{"formula": "one N atom on suspended graphene containing a double vacancy with its 4 rim C atoms replaced by O", "case": "saddle-point configuration for penetration", "xc": "rev-vdW-DF2 on r2SCAN+rVV10 geometries", "remark": "bonds of the sheet break open; the spin state depends on the k-mesh", "total magnetization [μB]": 0.00}
{"formula": "Si–O bond cleavage in Si(OH)2F-OSi(OH)3 (a cluster model of SiO2) by F⁻ in aqueous solution", "case": "1 M etchant, no further explicit water, associative path", "xc": "DLPNO-CCSD(T)/CBS//B3LYP-D4 plus ωB97M-V/SMD solvation", "remark": "this method missed its lab check; with so few waters the separated reactants lie too high, so the etchant seems too reactive", "G_rel of the reactant complex (RC) at 25 °C, with the infinitely separated reactants set to zero [kJ/mol]": -70.2, "G(TS1) − G(separated reactants) for Si–F formation at 25 °C [kJ/mol]": -57.7, "free energy of the adduct intermediate relative to the isolated reactants at 25 °C [kJ/mol]": -84.3, "ΔG(separated reactants → TS2) for Si–O bond cleavage with transfer of hydrogen at 25 °C [kJ/mol]": -18.2, "Gibbs energy ΔG of the post-reactive complex relative to the reactants at infinite separation (25 °C) [kJ/mol]": -55.3}
{"formula": "formation of Si(OH)3(ONH2) and H2 from NH2OH and SiH(OH)3 in aqueous solution", "case": "pure water as a continuum only, non-dissociated solutes at 1 mol/L", "xc": "r2SCAN-D4/SMD//B3LYP-D4", "remark": "checked against only a few measurements", "reaction free energy at 25 °C [kJ/mol]": -81.6}
{"formula": "thermal ALD of Mo5Si3 on Si-terminated Mo5Si3(110) using Mo(CO)6, SiHCl3 and H2 in sequence", "case": "doses: 10 Pa for 2 s then 100 Pa for 10 s then 100 Pa for 10 s, with 5 s purges", "xc": "a mean-field microkinetic model on rev-vdW-DF2 (worse than guessing on published processes)", "remark": "this model missed its lab check; growth from the precursor alone may be false; the model has no sink for the precursor's carbon, so any that stays limits growth; some by-products' volatility is assumed; no growth of Mo5Si3, with solid MoC favoured; that may be false, as this functional puts deposition too far uphill", "net Mo atom uptake per ALD cycle at 100 °C [atoms/nm²]": 0.00, "net Si atom uptake per ALD cycle at 100 °C [atoms/nm²]": 0.00, "net Mo atom uptake per ALD cycle at 200 °C [atoms/nm²]": 0.00, "net Si atom uptake per ALD cycle at 200 °C [atoms/nm²]": 0.00}
{"formula": "interstitial H near the interface of Si3N4 on the polar faces of Al0.25Ga0.75N", "case": "2.0 Å into the Al0.25Ga0.75N from interface 2, the N face, (000-1), of Al0.25Ga0.75N against Si3N4, bonded to 1 N at charge +1, bonded to 3 Al at charge -1", "xc": "HSE06", "remark": "one site in one model", "total spin magnetization in charge state 0 [μB]": 1, "shortest interatomic distance from the H atom to a bonded neighbour, Al, charge state 0 [Å]": 1.794, "IAO partial charge on H (charge state 0) [e]": -0.10, "largest atomic Hirshfeld spin population, on N, charge state 0 [μB]": 0.39}
{"formula": "α-Al2O3", "case": "C–F defect pair (C_Al–F_O), charge +3, spin 1/2, about C1 symmetry, nucleus: Al with 5 O at 1.81 to 2.00 Å, 2.0 Å from the atom with the most spin", "xc": "DD-PBE0 on HSE06 geometries", "remark": "the isotropic part lacks core polarization", "a_iso(²⁷Al) [MHz]": -12.8, "²⁷Al anisotropic hyperfine constant b (A∥ = a + 2b) [MHz]": 1.01}
{"formula": "sphalerite-type ZnS with Ca occupying 4.17% of the cation sublattice", "case": "zero pressure, one Zn46Ca2S48 SQS", "xc": "LDA", "remark": "not checked against measurements", "energy above the wurtzite phase [meV per formula unit]": -4.3}
{"formula": "wurtzite GaN", "sg": "P6_3mc, No. 186", "case": "Ce substitutional on Ga (Ce_Ga), q = +1, defect density 1×10²⁰ cm⁻³, without phonon-carrier scattering, orientational average", "xc": "PBEsol (partly with r2SCAN force constants) + T-matrix and Boltzmann transport", "remark": "the same calculation in r2SCAN missed its lab check on dopants that give free carriers; the defect's scattering is probably a little low", "κ_lat at room temperature with the defect modeled as a pure force-constant perturbation [W m-1 K-1]": 95.4}
{"formula": "interstitial H in amorphous In-Ga-Mg oxide (In:Ga:Mg = 1:1:1)", "case": "mean over O sites bonded to 2 Ga + 2 Mg", "xc": "r²SCAN", "remark": "a learned potential made the glass; not checked against measurements", "energy relative to the mean O site, charge state +1 [eV]": 0.27}
{"formula": "the transition state of the gas-phase reaction Ru(C2H5)Cp(CO)2 + SiF(OH)(OSiH3)2 → Ru(OSiF(OSiH3)2)Cp(CO)2 + C2H6", "case": "singlet path, step 1 of 2; second reactant: a molecular model of a silanol beside a fluoride; surface modeled: silica", "xc": "ωB97X-D3(BJ)", "Ru–C separation for the bond that undergoes scission in the reaction [Å]": 2.36, "MBO of the Ru–C bond that breaks in the reaction": 0.52, "H–O separation for the bond that undergoes scission in the reaction [Å]": 1.49, "MBO of the H–O bond that breaks in the reaction": 0.20, "d(Ru–O) for the bond formed by the reaction [Å]": 3.03, "Mayer bond order of the Ru–O bond formed in the reaction": 0.03}
{"formula": "O2 adsorbed on the Pt(111)(2×2)-O surface with O in fcc hollows at 1/4 ML", "case": "adsorbed as the whole molecule, 0.94 per square nanometre", "xc": "RPBE", "remark": "not checked against measurements", "energy of adsorption, negative when adsorption is favorable [eV]": 0.05}
{"formula": "bilayer of GaSe-type Ga2SSe (Se-Ga-Ga-S from the bottom) on HfS2 in AbC AbbA stacking", "case": "stacking written from the bottom layer up, anion sites capitalized, lattice mismatch fully accommodated by strain", "xc": "r2SCAN+rVV10", "remark": "not checked against measurements", "valence band edge vs. the vacuum level above the top surface (at 0.21 of the way along Γ→K) [eV]": -6.301, "fraction of the VBM probability density in layer 1 from the bottom [%]": 10, "fraction of the VBM probability density in layer 2 from the bottom [%]": 90, "energy of the conduction band bottom at M with the top-side vacuum level set to zero [eV]": -5.273, "layer 1 character of the conduction-band minimum (bottom layer = 1) [%]": 99, "layer 2 character of the conduction-band minimum (bottom layer = 1) [%]": 1}
{"formula": "β-N4Si3", "sg": "P6_3/m, No. 176", "case": "Se substitutional on N (Se_N), isotropic average, defects of charge -1 at the N(2c) site on the C3 axis, excluding scattering by free carriers", "xc": "HSE06 (partly with r2SCAN force constants) + T-matrix and Boltzmann transport", "remark": "the same calculation in r2SCAN missed its lab check on dopants that give free carriers; the defect's scattering is probably a little low; may not be converged in the phonon mesh; this method makes the pure crystal's conductivity far too high; a defect's relative effect may be much too large", "critical defect concentration for a 10% drop in κL at room temperature [cm⁻³]": 2.8e+18, "critical defect concentration for a 50% drop in κL at room temperature [cm⁻³]": 4.4e+19}
{"formula": "α-quartz GeO2", "case": "N–P defect pair (N_O–P_Ge), charge 0, C1 symmetry, local vibrational mode: the 6th highest of 7, in a phonon gap", "xc": "r²SCAN", "remark": "its lab check passed, but had no case like this", "harmonic frequency ω [cm^-1]": 414, "harmonic vibrational frequency with the defect's ¹⁴N replaced by ¹⁵N [cm^-1]": 412}
{"formula": "amorphous indium-zinc oxide (2:1 In:Zn)", "case": "O atom (bonded to 3 In; 3.44 Å from the defect) at an O vacancy (charge 0; the missing O was bonded to 3 In and 1 Zn; nearest metals In at 1.7 Å, In at 2.2 Å, Zn at 2.3 Å, In at 2.7 Å and Zn at 3.4 Å)", "xc": "r²SCAN", "remark": "such values missed their lab check; a learned potential made the glass; it may ionize in a larger cell", "¹⁷O C_Q [MHz]": 1.97, "quadrupole asymmetry parameter η": 0.35}
{"formula": "monoclinic O2Zr", "sg": "P2_1/c, No. 14", "case": "F–Mg defect pair (F_O–Mg_Zr), charge 0, spin 1/2, on the O site with 3 Zr at a mean 2.09 Å, about C1 symmetry, nucleus: O with 3 Zr at 2.05 to 2.21 Å, 2.66 Å from the atom with the most spin", "xc": "r2SCAN on HSE06 geometries", "remark": "this charge is never the stable one", "¹⁷O CQ [MHz]": -1.58, "integrated spin magnetization in the atom's Voronoi volume [electrons]": 0.078}
{"formula": "amorphous indium gallium zinc oxide (In:Ga:Zn = 1:3:2 in atomic ratio) with interstitial oxygen", "case": "site mean", "xc": "HISS + transition-state theory with r2SCAN prefactors", "remark": "a learned potential made the glass; not checked against measurements; it may sooner change its charge at some sites; a lower hop is often missed", "log10 of the lowest-barrier hop rate per second, charge -2, spare oxide ion moving on, at 100 °C": -0.4, "log10 of the lowest-barrier hop rate per second, charge -2, spare oxide ion moving on, at 250 °C": 3.4, "log10 of the lowest-barrier hop rate per second, charge -2, spare oxide ion moving on, at 400 °C": 5.5}
{"formula": "N2 adsorbed on Ru(0001) precovered with 1.9 chd per nm²", "case": "1.59 nm² cell, chd: 1,3-cyclohexadiene", "xc": "rev-vdW-DF2", "nearest-neighbour N_ads–Ru_surf distance [Å]": 1.94, "N–N bond length in the adsorbate [Å]": 1.13}
{"formula": "SiO2 (amorphous, ordinary density, from bond switching)", "case": "reaction Si-O + HBr → Si-Br + H-O of one molecule with one Si-O bond, single typical site: bond length 1.61 Å, Si under attack with 4 O neighbors, departing O with 2 Si neighbors and a bond angle of 146°", "xc": "r2SCAN+rVV10", "remark": "this method missed its lab check on reaction energies; the glass is a bond-switching model; the attacked bond doesn't fully break", "ΔrG at 25 °C and gas partial pressures of 1 bar each [eV]": 2.07, "ΔrG at 400 °C and gas partial pressures of 1 bar each [eV]": 2.66, "ΔrG at 900 °C and gas partial pressures of 1 bar each [eV]": 3.42}
{"formula": "the reaction SiHOCH(CH3)2* → SiOCH(CH3)2* + H* on Si/Ti-terminated C54-TiSi2(131) (axes a < b < c)", "xc": "RPBE//rev-vdW-DF2", "remark": "not checked against measurements", "reaction energy relative to isolated adsorbed species, without coadsorbate interactions [eV]": 0.06}
{"formula": "HfO4Zr", "sg": "Pc, No. 7", "case": "Al–F defect pair (Al_Zr–F_O), polar orthorhombic phase, Hf and Zr in alternate (001) planes, charge +1, spin 1/2, on the O site with 2 Hf and 1 Zr at a mean 2.11 Å, about C1 symmetry, nucleus: O with 1 Al at 1.89 Å, 1 Hf at 2.30 Å and 1 Zr at 2.60 Å, with the most spin", "xc": "HSE06", "remark": "a lower, rearranged state exists", "¹⁷O A-tensor eigenvalue of smallest magnitude [MHz]": 58.1, "oxygen-17 hyperfine interaction tensor eigenvalue with the middle absolute value [MHz]": 58.6, "principal component of A(¹⁷O) with the largest absolute value [MHz]": -272, "core-polarisation term of the isotropic ¹⁷O HFCC [MHz]": 94.7}
{"formula": "amorphous In-Ga-Zn oxide (In:Ga:Zn = 3:2:1)", "case": "O atom (bonded to 2 In and 2 Ga; 2.49 Å from the defect) at an O vacancy holding one H (charge +1; as H on metal; the missing O was bonded to 1 In, 1 Ga and 1 Zn; nearest metals Ga at 1.8 Å, In at 2.1 Å, Zn at 2.3 Å, Ga at 3.1 Å and In at 3.7 Å)", "xc": "r²SCAN", "remark": "not checked against measurements; a learned potential made the glass; without the cell's charged background, about 0.2 eV higher per unit of positive charge; with the core hole its sign may differ", "initial-state contribution to the O 1s binding energy shift from the average over O atoms in the defect-free film [eV]": 0.45, "initial-state oxygen 1s core-electron binding energy minus that of the same atom without the defect [eV]": 0.48}
{"formula": "Si2N2O (amorphous, surface groups per nm²: 1.7 NH2, 3.4 OH, 3.4 NH)", "case": "etch step (*NH)(*O)SiF2 + HF(g) + H2O(g) → (*NH)SiF3 + *OH + H2O(g) (HF breaking the Si-O back bond, with H2O as the proton's relay; once the site has reacted with 1 HF), at the Si initially bonded to F at 1.58 and 1.60 Å, O at 1.62 Å and N at 1.68 Å, breaking its 1.62 Å bond, 1.18 nm² cell", "xc": "HSE06-D3(BJ)//r2SCAN+rVV10", "remark": "its edge-sharing tetrahedra may be unusually reactive; one patch of a glass that a learned potential made; one site of one small amorphous model; the surface is metastable, as it has a lower form", "computed post-step slab gap (thin slab, incl. surface states, free of gaseous products) [eV]": 5.21, "position of the slab's highest occupied electronic level after the step and loss of any gaseous product (vacuum level set to zero) [eV]": -6.75, "E_LUMO − E_vac of the slab (after the step, any gaseous product desorbed) [eV]": -1.54}
{"formula": "the transition state of the gas-phase abstraction Al(CH3CH(CH3)O)(CH3)2 + NH2 → Al(CH3CH(CH2)O)(CH3)2 + NH3", "case": "doublet path", "xc": "ωB97X-D3(BJ)", "imaginary frequency magnitude [cm^-1]": 1122, "Al–N bond length (additional bond between the reactants) [Å]": 2.04, "Al–N Mayer BO (additional inter-reactant bond)": 0.50, "total Hirshfeld charge of the reactant 1 fragment [e]": -0.15, "Nα − Nβ on the first reactant fragment": 0.48}